Ga2TeSe2 in No. 109, 300 K by r2SCAN+rVV10 => frequency ω at which the normalized cumulative κL reaches 50% 23 1/cm, frequency ω at which the normalized cumulative κL reaches 90% 101 1/cm